1. Sc4MgAg (space group P4/mmm): HSE06 hybrid DFT calculated energy gap 0.00 eV
2. Fe2Co2PtNi (space group P4/mmm): EAM (force field) bulk modulus B 193 GPa
3. SrCaBiI (space group R3m): HSE06 hybrid DFT volume per atom 38.9 Å^3/atom
4. GaSbAs2 (space group R-3m): DFT (PBEsol) elastic stiffness coefficient c13 57.09 GPa, elastic stiffness coefficient c33 120.8 GPa, elastic stiffness coefficient c44 53.34 GPa, Drude plasma energy ħω_p averaged over directions 8.351 eV, intraband plasma energy for polarisation parallel to the basal plane 8.200 eV, c-axis unscreened plasma energy 8.645 eV